DFT results

PtS2Se2Sn in Cm, #8 by rev-vdW-DF2 (remark: doubtful: the gap is so narrow that the bands may be inverted) -> me* 0.35 m_0
magnesium zinc selenide (Mg3ZnSe4) in R-3m, #166 by r2SCAN -> me* 0.28 m_0
AgGaO8Se2 in C2/m, #12 by r2SCAN -> me* 0.42 m_0
Cd2STe3Zn2 in Amm2, #38 by AK13 -> me* 0.23 m_0
intermetallic RbNaAuBi in Ama2, #40 by r2SCAN+D3(BJ)-ATM (remark: doubtful) -> me* 0.35 m_0
barium copper fluoride (BaCuF4) in P4/mbm, #127 by WC -> me* 2.46 m_0
BiF4O4P3 in P1, #1 by r2SCAN+D4 -> me* 0.77 m_0
Hg5SSe4 in R3m by HISS (remark: doubtful: the gap is so narrow that the bands may be inverted) -> me* 0.02 m_0